First-principles data

Formula & Space group & Case & Theory & Result \\
\hline
Na1 Rb5 Se3 & P-62m & - & HSE06@PBE & calculated min. direct gap 1.881 eV \\
Ni3 Pt1 Si4 & Pm & (001) biaxial strain, ε = -0.5% & r²SCAN & DOS near EF (about ±0.2 eV) 0.252 states/eV per atom \\
Au2 Cu1 Sn3 & P6_3/mmc & - & GGA-PBE & DOS near EF (about ±0.4 eV) 0.339 states/eV per atom \\
Co1 Mn1 Pd3 Pt3 & P-4m2 & uniaxial strain ∥ [001]: -2.4% & GGA-PBE & calculated electronic band gap 0.00 eV \\